First-principles data

compound & space group & method & V/N [Å³/atom] \\
\hline
Al4 Co1 Ni2 & No. 166 & r²SCAN+rVV10 & 13 \\